First-principles data

crystal; case; functional; remark; force pulling the departing fragment back (at 132.54 fs) [eV/Å]; force pulling the departing fragment back (at 175.61 fs) [eV/Å]; force pulling the departing fragment back (at 230.59 fs) [eV/Å]; force pulling the departing fragment back (at 283.27 fs) [eV/Å]; force pulling the departing fragment back (at 346.27 fs) [eV/Å]
rearranged form of bare monoclinic HfO2(001), then modified (O replaced by 2 Br: 0.9 per nm²); recoil ejection of Hf from the surface, kick along the outward normal to the Hf atom, which has 5 Hf-O and 1 Hf-Br bonds to the surface and lies 1.92 Å below the highest atom, 1.06 nm² cell at 0 K, one trajectory after a recoil of 14.96 eV, the departing fragment being the kicked atoms with any ligands that hung on them, less any that have broken away; r2SCAN molecular dynamics; may be off, as the trajectory didn't conserve energy well; -0.23; 1.35; -1.13; 1.67; -1.76